Task: estimate the PET-OMat-S (machine-learned potential) result for germanium substituting for aluminum (site 3 of 3) in NbIr$_4$Al$_5$ (space group P4/mmm) (sublattice concentration 1/20).
Answer: ΔE$_{sub}$ 2.3 eV

Q: What does AM05 give for neutral antisite lanthanum on the aluminum sublattice in LaZnAl$_2$Si (space group I4mm) (25-atom host supercell)?
A: The density of electronic states g(E) within roughly 0.4 eV on either side of the Fermi level is 0.482 states/eV per atom.